DFT results

compound	system	functional	shortest Al-Mo distance [Å]	Bader charge of the Al solute [e]	expansion normal to the boundary, relative to the clean one [Å]
Al-decorated Σ9 (221)[1-10] symmetric tilt grain boundary in bcc Mo	substituting for Mo, 3.36 solute atoms per nm²	r²SCAN	2.45	1.27	-0.07